Simulation summary

* PtNi2Cu3Al6 (Fmm2), Au substituting for Cu (next to 8 Al, 4 Cu and 2 Ni), 1 in 6: r²SCAN density of states within about 0.4 eV of the Fermi level 0.231 states/eV per atom
* lutetium aluminum gallium carbide (Lu4AlGa3C4) (Cm): HSE06 density of states within about 0.4 eV of the Fermi level 0.090 states/eV per atom, energy of mixing from LuAlC and LuGaC in the Cmcm structure -1.791 meV/atom